Calculated properties

AmF$_6$Na$_2$ (space group P$\bar{1}$) | HSE | computed least direct gap 3.23 eV
WMoSeS3 (space group P3m1) | GW (G₀W₀@r2SCAN) | computed least direct gap 1.34 eV | quasiparticle weight at valence top 0.76 | quasiparticle weight at conduction bottom 0.74 | computed band gap with spin-orbit coupling 1.22 eV | computed least direct gap with spin-orbit coupling 1.25 eV
Sr2CdSnCl8 (space group P2/m) | HSE | computed least direct gap 4.33 eV | computed band gap with spin-orbit coupling 4.07 eV | computed least direct gap with spin-orbit coupling 4.27 eV
Cl$_8$Li$_2$PbSn (space group P$\bar{1}$) | HSE | computed least direct gap 3.66 eV | computed band gap with spin-orbit coupling 3.50 eV | computed least direct gap with spin-orbit coupling 3.64 eV
Ca$_3$K$_2$O$_{10}$Si$_3$ (space group P$\bar{1}$) | HSE | computed least direct gap 6.02 eV | computed band gap with spin-orbit coupling 5.85 eV
C$_9$H$_{20}$Cl$_4$N$_4$O$_2$Si (space group P2$_1$) | HSE | computed least direct gap 5.17 eV | computed band gap with spin-orbit coupling 5.08 eV
Ca$_4$IrO$_6$ (space group R$\bar{3}$c) | GW (G₀W₀@HSE06) | computed least direct gap 1.96 eV | distance between the two spins' valence tops 0.28 eV | distance between the two spins' conduction bottoms 3.23 eV | quasiparticle weight at valence top 0.77 | quasiparticle weight at conduction bottom 0.77
CaCl$_6$InK (space group P$\bar{3}$1c) | HSE | computed least direct gap 5.40 eV | computed band gap with spin-orbit coupling 5.36 eV
AlH$_6$O$_6$P$_3$ (space group C2/c) | HSE | computed least direct gap 7.54 eV | computed band gap with spin-orbit coupling 7.39 eV
Li2CeAgBi2 (space group P-3m1) | HSE | computed least direct gap 0.60 eV
F$_2$KTl (space group P2$_1$/m) | HSE | computed least direct gap 4.16 eV | computed band gap with spin-orbit coupling 3.83 eV | computed least direct gap with spin-orbit coupling 3.90 eV
YMo2F11 (space group Ibam) | HSE | computed least direct gap 2.88 eV
C$_{15}$H$_9$ClO$_2$ (space group P$\bar{1}$) | HSE | computed least direct gap 3.25 eV | computed band gap with spin-orbit coupling 3.20 eV
marcasite-type osmium diantimonide | HSE | computed least direct gap 1.44 eV | computed band gap with spin-orbit coupling 0.92 eV | computed least direct gap with spin-orbit coupling 1.38 eV [expt.: band gap 0.2 eV]
C3H4N4 (space group P21/c) | HSE | computed least direct gap 3.54 eV | computed band gap with spin-orbit coupling 3.54 eV
HfGeO$_4$ (hafnium germanate) (space group I4$_1$/a) | GW (G₀W₀@r2SCAN) | computed least direct gap 6.97 eV | quasiparticle weight at valence top 0.79 | quasiparticle weight at conduction bottom 0.83 | computed band gap with spin-orbit coupling 6.84 eV | computed least direct gap with spin-orbit coupling 6.96 eV
ZrVCl6 (space group P-31c) | HSE | computed least direct gap 2.69 eV
CdCr$_2$NdO$_8$ (space group I$\bar{4}$m2) | HSE (remark: 4f levels left out) | computed least direct gap 1.74 eV
Na2AgSnCl8 (space group P-1) | HSE | computed least direct gap 1.65 eV | computed band gap with spin-orbit coupling 1.61 eV
Li$_2$NdPmSe$_4$ (space group P2/m) | HSE (remark: 4f levels left out) | computed least direct gap 2.13 eV
AcAlGaH (space group P3m1) | HSE | computed least direct gap 1.02 eV | computed band gap with spin-orbit coupling 0.20 eV | computed least direct gap with spin-orbit coupling 0.95 eV
O$_8$TaTi$_3$ (space group P1) | HSE | computed least direct gap 1.50 eV | computed band gap with spin-orbit coupling 1.48 eV
AgMn$_2$O$_6$Pa (space group R3) | r2SCAN+U | computed least direct gap 1.13 eV | computed band gap with spin-orbit coupling 0.86 eV
BaO$_8$P$_2$Pd (space group R$\bar{3}$) | HSE | computed least direct gap 3.33 eV | computed band gap with spin-orbit coupling 3.27 eV
Ag$_2$Cl$_4$Sn (space group I4$_1$/amd) | r2SCAN+rVV10 | computed least direct gap 2.51 eV | computed band gap with spin-orbit coupling 2.20 eV
Ag$_2$Br$_6$CaMn (space group R$\bar{3}$) | r2SCAN+U+rVV10 | computed least direct gap 3.33 eV
BiI$_6$Sb (space group C2) | HSE | computed least direct gap 2.62 eV | computed band gap with spin-orbit coupling 1.79 eV | computed least direct gap with spin-orbit coupling 1.79 eV
AcBrO$_2$Pb (space group I4mm) | HSE | computed least direct gap 3.99 eV | computed band gap with spin-orbit coupling 3.32 eV | computed least direct gap with spin-orbit coupling 3.78 eV
At$_3$Cl$_3$Ti$_2$ (space group P$\bar{6}$2m) | HSE | computed least direct gap 2.24 eV | computed band gap with spin-orbit coupling 2.16 eV
F$_3$O$_3$V$_2$ (space group P1) | HSE | computed least direct gap 2.41 eV
NaBr·2H2O (space group P21/c) | HSE | computed least direct gap 5.74 eV | computed band gap with spin-orbit coupling 5.62 eV | computed least direct gap with spin-orbit coupling 5.62 eV
CaGa$_2$O$_4$ (monocalcium gallate) (space group Pna2$_1$) | HSE | computed least direct gap 4.87 eV | computed band gap with spin-orbit coupling 4.87 eV